DFT results

We ran vdW-DF on LiCdH2 [P4/mmm, #123] and found that its formation energy from the elements is 0.09 eV/atom.